Simulation summary

| crystal | case | method | remark | homogeneous-switching coercive field from the path's steepest slope, forward [MV/cm] | intrinsic coercive field for backward switching, from the steepest slope of the energy path [MV/cm] |
|---|---|---|---|---|---|
| Be-doped wurtzite ZnO with Be on 50% of cation sites | stress-free, one quasi-random Zn24Be24O48 cell, uniform polarization reversal through the layered hexagonal structure | r2SCAN+rVV10 | this method missed its lab check; real films switch at far lower fields | 32.3 | 32.2 |
| polar orthorhombic (Pca21) Hf0.5Zr0.5O2 with Lu on 6.25% of the cation sites and Ta on 6.25% of the cation sites | stress-free, one quasi-random Hf14Zr14Lu2Ta2O64 cell, uniform polarization reversal with oxygen crossing the cation planes, through Pbcm | DFT (LDA) | the same calculation in r2SCAN+rVV10 missed its lab check; real films switch at far lower fields | 16.9 | 17.0 |
| polar orthorhombic (Pca21) Hf0.5Zr0.5O2 | (001) film at -1% biaxial strain, one quasi-random Hf16Zr16O64 cell, uniform polarization reversal through the tetragonal structure | DFT-PBEsol | the same calculation in r2SCAN+rVV10 missed its lab check; real films switch at far lower fields | 14.5 | 14.5 |
| Sc-doped wurtzite AlN with Sc on 20.8% of cation sites | stress-free, one quasi-random Al38Sc10N48 cell, uniform polarization reversal through the layered hexagonal structure | DFT (LDA) | the same calculation in r2SCAN+rVV10 missed its lab check; real films switch at far lower fields | 15.8 | 15.7 |